1. LiNiCoF6 [P42nm]: DFT-r2SCAN max. atomic moment 3.05 μ_B, μ_0M_s 0.00 T, magnetic energy difference ΔE = E_other − EFM (lowest-energy other order) -39 meV per magnetic atom
2. AlNiFeTi [P4/nmm, #129]: DFT-r2SCAN (remark: the magnetic order is undecided) max. atomic moment 0.56 μ_B, μ_0M_s 0.00 T, magnitude of the spin polarisation of the Fermi-level density of states 0.0 %, magnetic energy difference ΔE = E_other − EFM (lowest-energy other order) -3 meV per magnetic atom
3. Cr2Fe2Tl2O11 [R3m, #160]: r²SCAN+U max. atomic moment 3.84 μ_B, μ_0M_s 0.00 T, magnetic energy difference ΔE = E_other − EFM (lowest-energy other order) -205 meV per magnetic atom
4. CuSi2O5 [Cmc2_1, #36]: r²SCAN+rVV10 (remark: the magnetic order is undecided) max. atomic moment 0.69 μ_B, μ_0M_s 0.11 T, magnetic energy difference ΔE = E_other − EFM (lowest-energy other order) -0.3 meV per magnetic atom